First-principles data

a-SiO2 slab with 4.1 surface OH per nm², reaction OH* + EtSH → SEt* + H2O (EtSH = ethanethiol), simulation cell cross-section 1.45 nm²
functional: ωB97M-V//r2SCAN+rVV10
remark: r2SCAN+rVV10 missed its lab check on barriers; one patch of a glass that a learned potential made; the slab has a lower form
activation barrier (from the adsorbed state): 1.83 eV
transition-state energy (relative to the separated reactants): 1.03 eV

clean Si(001)-(2×1) surface, reaction Si3H8(g) → Si2H5* + SiH3* (dissociative adsorption; the two halves go to facing atoms of two dimer rows) at whichever two nearby dimer atoms give the lowest path (bare Si and bare Si), periodic surface cell, 2.36 nm²
functional: rev-vdW-DF2//r2SCAN+rVV10
remark: r2SCAN+rVV10 missed its lab check on barriers; a lower path may exist; a state with two lone dangling bonds may have a lower, spin-polarized form; its electronic state is in doubt
activation barrier (from the adsorbed state): 1.17 eV
transition-state energy (relative to the separated reactants): 0.39 eV
reverse barrier: 2.43 eV
overall barrier (largest rise from any state to a later one): 1.17 eV